Computed values

Formula & Symmetry & Method & Largest atom-resolved magnetic moment [Bohr magnetons] & Magnetization [T] & Spin polarization ratio at the Fermi energy (absolute value) [%] & Energy change from FM to the most stable non-FM ordering [meV per magnetic atom] \\
\hline
CuNi$_2$C$_3$N$_3$ & Cmc2$_1$, No. 36 & DFT (PBEsol) & 0.74 & 0.24 & 97 & 10 \\